rubidium dititanate (Rb2Ti2O5) in C2/m by DFT (r2SCAN) → energy above the convex hull 0.0 meV/atom, E_coh 5.69 eV atom⁻¹, mass density 3.85 g/cm3
Na2SrNpCl8 in P2/m by r²SCAN+rVV10 → electron DOS effective mass 13 m_0, effective conduction band density of states (300 K) 1.2e+21 cm⁻³, energy separation to the next conduction band of the same spin 0.00 eV, exchange splitting between the conduction band minima of the two spin channels 0.52 eV, hole effective mass 7.6 m_0, valence-band density-of-states effective mass 11 m_0
Mg2Bi in P4/nmm by r²SCAN+rVV10 → Bi-6s N(EF) per eV per Bi atom 0.049, Bi-6p N(EF) per eV per Bi atom 0.30
Ba8As5Br in I-4 by r²SCAN+rVV10 → mn* parallel to the (001) plane 1.1 m_0, electron effective mass me* along the c direction 0.32 m_0
Mg2AtBr3 in P-3m1 by r²SCAN+rVV10 → nearest-neighbour Mg–Br distance 2.69 Å, nearest-neighbour Mg–At distance 2.96 Å
In14SnBi in P4/mmm by DFT (r2SCAN) → In-5s N(EF) per eV per In atom 0.14, In-5p N(EF) per eV per In atom 0.27, Sn-5s N(EF) per eV per Sn atom 0.083, Sn-5p N(EF) per eV per Sn atom 0.44, Bi-6s N(EF) per eV per Bi atom 0.036, Bi-6p N(EF) per eV per Bi atom 0.47
Ti3WC4 in R-3m by DFT (r2SCAN) → unscreened plasma frequency 4.37 eV, square root of the mean-square Fermi velocity 5.76 ×10⁵ m/s, product of resistivity and mean free path 15.5 ×10⁻¹⁶ Ω m², lowest Drude plasma frequency 4.36 eV, ħω_p (max) 4.39 eV, resistivity–mean free path product along the best axis 15.2 ×10⁻¹⁶ Ω m²
V7W2Mo2 in C2/m by DFT (r2SCAN) → unscreened plasma frequency 5.06 eV, square root of the mean-square Fermi velocity 3.83 ×10⁵ m/s, product of resistivity and mean free path 8.26 ×10⁻¹⁶ Ω m², lowest Drude plasma frequency 4.91 eV, ħω_p (max) 5.18 eV, resistivity–mean free path product along the best axis 7.94 ×10⁻¹⁶ Ω m²
LaAuZnAs2 in P3m1 by DFT (r2SCAN) (remark: elastically unstable) → elastic stiffness constant C11 130 GPa, elastic stiffness constant C12 44.5 GPa, elastic stiffness constant C13 31.8 GPa, elastic stiffness constant C33 120 GPa, elastic stiffness constant C44 -11.4 GPa, elastic stiffness constant C14 0.9 GPa
Sr2NdTaO6 in P21/c by DFT (r2SCAN) → valence-band separation Ev1 − Ev2 0.00 eV
Hf3NiRh2Ga3 in P-62m by DFT (r2SCAN) → Vzz(Hf) 12.3 ×10²¹ V/m², ηQ(Hf) 0.35, absolute value of the nuclear quadrupole coupling constant of hafnium 1000 MHz, highest ν_NQR(Hf) 211 MHz, Vzz(Ni) 4.48 ×10²¹ V/m², ηQ(Ni) 0.00
BaCaAu in Pbca by DFT (r2SCAN) → absolute value of the nuclear quadrupole coupling constant of calcium 1.41 MHz, highest ν_NQR(Ca) 0.300 MHz
CoPt6Al in P4/mmm by DFT (r2SCAN) → d ln M/d ln V 0.56, bulk modulus under hydrostatic loading 245 GPa
Nb2Rh9Pd in P4/mmm by DFT (r2SCAN) → imaginary part of the dielectric constant due to interband transitions at 0.5 eV 135, imaginary part of the dielectric constant due to interband transitions at 0.75 eV 95, imaginary part of the dielectric constant due to interband transitions at 1 eV 76, imaginary part of the dielectric constant due to interband transitions at 1.25 eV 55, imaginary part of the dielectric constant due to interband transitions at 1.5 eV 44, imaginary part of the dielectric constant due to interband transitions at 2 eV 45
RuAsO4 in I41md by DFT (r2SCAN) → 4d orbital population per Ru atom (occupied states) 6.1, ruthenium 4d band centre (filled states only, Fermi level at zero) -2.94 eV, 4s orbital population per As atom (occupied states) 0.9, arsenic 4s band centre (filled states only, Fermi level at zero) -10.95 eV, 4p orbital population per As atom (occupied states) 1.2, arsenic 4p band centre (filled states only, Fermi level at zero) -8.03 eV
Cu2NiF6 in C2/m by r²SCAN+U → theoretical electronic band gap 2.2 eV